First-principles data

Task: estimate the DFT-r2SCAN result for trigonal GaInN₂ [P3m1, No. 156].
Answer: cell volume per atom 13.6 Å³ per atom

Q: What does optB88-vdW give for monoclinic NaSb [P2₁/c, No. 14]?
A: The computed Eg^dir is 0.550 eV.
When it is measured, the band gap is 0.82 eV.

Task: estimate the MACE-MPA-0 (machine-learned potential) result for Pb2CdSSe2 [Immm] (remark: without LO-TO splitting).
Answer: highest phonon wavenumber at q = 0 (without LO–TO splitting) 195 1/cm

Task: estimate the DFT-PBE result for tetragonal RuTiCa₂O₆ [P4/mmm, No. 123] (remark: doubtful).
Answer: magnetic moment 0.07 μ_B/atom

Q: What does DFT-PBEsol give for hexagonal ZnCdSi [P6̄m2, No. 187] (pressurized to 4 GPa)?
A: The average DOS within approximately ±0.2 eV of the Fermi level is 0.366 states/eV per atom.

Q: What does DFT-r2SCAN give for trigonal Sn₂TiS₃Se₃ [P3m1, No. 156] (-1.5% (0001) biaxial strain)?
A: The computed Eg^dir is 0.469 eV.

Q: What does DFT (LDA) give for tetragonal Tl₂V₃Sc₃C₂ [P4̄m2, No. 115] (+0.5% (110) biaxial strain)?
A: The average DOS within approximately ±0.2 eV of the Fermi level is 0.621 states/eV per atom, the spin polarisation near the Fermi level is -5.67 % and the highest spin moment of any atom is 1.167 Bohr magnetons.

Q: What does PET-OMat-S (machine-learned potential) give for rhombohedral SnBaPCl [R3m, No. 160]?
A: The cell volume per atom is 34.2 Å³ per atom.